First-principles data

PbNbNO$_{2}$ [I4cm] by SCAN => hole effective mass m$_{h}$* harmonically averaged over directions 0.437 m_e
SiSn [R-3m], +1% [0001] uniaxial strain, lateral dimensions fixed by MACE-MPA-0 (machine-learned potential) => E(ε) − E(0) 1.037 meV per atom, applied uniaxial stress (σ > 0 for tension) 1.218 GPa
Rb$_{2}$KAt$_{3}$ [P-3m1] by DFT-PBEsol => Debye temperature derived from elastic moduli 91.86 K
Ga$_{4}$AlSb$_{5}$ [I-4] by HISS => speed of sound (shear waves, polycrystal) 2.687 km s⁻¹, Debye temperature derived from elastic moduli 290.3 K
CoPtNi [Imm2] by OFR2 => mean atomic volume 12.2 Å³ per atom
InGaSe3 [Cc] by DFT-HSE06 => mean atomic volume 28.1 Å³ per atom
LaYGaSn [Amm2] by DFT-HSE06 => E$_{form}$ -0.84 eV/atom
infinite-layer SrCuO2 [P4/mmm] by DFT-PBEsol => bulk resistivity × MFP, basal plane 13.46 10⁻¹⁶ Ω m², bulk resistivity × MFP, c direction 2000 10⁻¹⁶ Ω m²
Sc$_{2}$CrAuC [P4/mmm], at a pressure of 4 GPa by r2SCAN+SOC => density of states N(E) averaged over approximately E$_{F}$ ± 0.2 eV 0.413 states/eV per atom, maximum absolute local orbital moment 0.034 μ_B
SnCl$_{3}$ [C2/m] by PET-OMAD-S+D3(BJ) (machine-learned potential) => mean atomic volume 31.7 Å³ per atom
CaZrGeO$_{5}$ [C2/c], ε$_{biax}$ = -0.8% in the (001) plane by CHGNet 0.3.0 (machine-learned potential) => E(ε) − E(0) 0.909 meV per atom, ⟨σ$_{∥}$⟩ (tension positive) -1.316 GPa
Al$_{2}$Ga$_{2}$As$_{3}$Sb [Amm2] by PET-OMat-S+D3(BJ) (machine-learned potential) => E$_{form}$ -0.25 eV/atom
InAl2P2N [Imm2] by PET-OMAD-S (machine-learned potential) => Debye temperature derived from elastic moduli 443.9 K
NaLiO$_{2}$ [P-6m2] by BEEF-vdW => mean atomic volume 11.5 Å³ per atom
B$_{2}$NP [R3m], ε$_{biax}$ = -0.75% in the (0001) plane by SevenNet-l3i5 (machine-learned potential) => mean atomic volume 8.2 Å³ per atom
ZnSnPAs [R3m] by DFT (LDA) (remark: doubtful: the gap is so narrow that the bands may be crossed or inverted) => computed bandgap 0.07 eV
Cs$_{3}$TeO$_{3}$F$_{3}$ [R3] by r2SCAN+D4 => E$_{form}$ -2.17 eV/atom
Mn$_{4}$Zn$_{3}$GaSi$_{4}$ [Amm2] by DFT (LDA) => magnetic moment per atom 0.67 μB per atom
TaNbN2 [P-62m] by DFT (LDA) => E$_{form}$ -1.58 eV/atom
La$_{2}$SnSe [P4/mmm] by DFT-PBEsol (remark: without LO-TO splitting) => ω$_{max}$(Γ) 159 cm^-1
TaNbB4 [Pmmm], 1 + 1 superlattice by DFT-r2SCAN => average bond length from Nb to its 12 closest atoms 2.440 Å
VSnS$_{2}$Se$_{2}$ [P-3m1] by r2SCAN+D3(BJ) => bulk modulus B 36 GPa
SrMg$_{2}$H$_{6}$ [P-31m] by HISS => effective mass of electrons 0.49 m_e
NaScCdF$_{6}$ [P3] by DFT-r2SCAN => mean atomic volume 11.0 Å³ per atom